- Cu<sub>4</sub>Au<sub>5</sub>Al (P4/m): DFT (r2SCAN) magnetic moment 0.0 μB per atom
- AgScSe<sub>2</sub> (R3m): DFT (r2SCAN) magnetic moment 0.0 μB per atom
- tin sesquiselenide (Pnma): r²SCAN+rVV10 magnetic moment 0.0 μB per atom
- Hf<sub>8</sub>C<sub>3</sub>N<sub>4</sub> (C2/m): DFT (r2SCAN) magnetic moment 0.0 μB per atom
- YIr(BO3)2 (R-3): hybrid DFT (HSE06) magnetic moment 0.0 μB per atom
- Rb<sub>4</sub>Ge<sub>2</sub>Sb<sub>2</sub>OS<sub>7</sub>Br<sub>2</sub> (P1): vdW-DF-cx magnetic moment 0.0 μB per atom
- FeCr<sub>2</sub>Te<sub>4</sub> (C2/m): DFT (r2SCAN) magnetic moment 1.4 μB per atom
- CuBS<sub>2</sub> (I-42d): hybrid DFT (HSE06) magnetic moment 0.0 μB per atom